DFT results

When the (001) surface of HfZr2 (space group Cmcm) (12.7 Å film) is calculated with r2SCAN, the work function is 4.33 eV.
We ran r2SCAN on P substituting for C (5-fold site) in Mg2C3 (space group C2/m) (1 in 24) and found that its substitution energy is 1.25 eV.
We ran SevenNet-l3i5 (machine-learned potential) on neutral nitrogen at an interstitial site in Al₂IrMo₁₂Ni (space group Pmm2, orthorhombic) (pure-element reservoirs, 32-atom supercell) and found that its formation energy is 0.43 eV.
When AgCu2AsS4 (space group Pmn21) is calculated with r2SCAN, the formation energy is -0.25 eV/atom.
We ran r2SCAN+rVV10 on O₄SiZn₂-V (space group Imma, orthorhombic) and found that its formation energy is -2.23 eV/atom. When O4SiZn2 (R-3) is measured, the formation enthalpy is -1636.7 kJ/mol (298 K).
We ran LDA on a boron-on-silicon substitution in wurtzite-stannite CdCu₂Se₄Si (1 of 4 replaced) (remark: doubtful: it includes the strain energy of another functional's geometry) and found that its substitution energy is 1.09 eV.
We ran PBEsol on a neutral nitrogen vacancy (site 8 of 8) in ordered Hf₀.₃₇₅Zr₀.₅Ti₀.₁₂₅N (space group Cm, monoclinic) (supercell of 48 atoms) and found that its density of states within about 0.4 eV of the Fermi level is 0.336 states/eV per atom.
When a (10-10)-oriented InNiY surface (space group P-62m, hexagonal) (12.7 Å thick) is calculated with HSE06 (remark: doubtful: it includes the strain energy of another functional's geometry), the surface energy is 1.46 J/m2.
We ran SG4 on a (11-20)-oriented CaS₂Y surface (space group P6₃/mmc, hexagonal) (9.7 Å thick) and found that its density of states within about 0.2 eV of the Fermi level is 0.576 states/eV per atom.
When a neutral nitrogen vacancy (next to 1 Y and 5 Zr) in N₄YZr₃ (space group Cmmm, orthorhombic) (pure-element reservoirs, 32-atom supercell) is calculated with r2SCAN, the formation energy is 3.76 eV.
When a (10-10)-oriented Ge₂Mn₃SiZr₃ surface (space group P-62m, hexagonal) (11.3 Å thick) is calculated with PBEsol, the surface energy is 2.31 J/m2.
When CsO₃ (space group P2₁/c, monoclinic) is calculated with MACE-MPA-0 (machine-learned potential), the volume is 23.3 Å³/atom.